{"formula": "Pb2RuSrO6", "sg": "P21/c", "xc": "HSE06", "largest local magnetic moment (spin contribution) [Bohr magnetons]": 1.879}
{"formula": "(100)-oriented Zn2CuAu surface", "sg": "Pmmn", "case": "6.6 Å thick film", "xc": "r2SCAN", "γ_surf [J m-2]": 0.99}
{"formula": "YGd3O6", "sg": "R-3", "case": "nitrogen substitutional on oxygen (site 2 of 2), N doping level: 8.33%", "xc": "PBEsol", "total magnetization of the cell [Bohr magnetons]": 43, "largest local magnetic moment (spin contribution) [Bohr magnetons]": 6.863}
{"formula": "ordered In0.5Ga0.5S", "sg": "P63mc", "case": "2D sheet, 3 monolayers", "xc": "r²SCAN+D3(BJ)", "remark": "doubtful", "electron affinity χ [eV]": 5.13}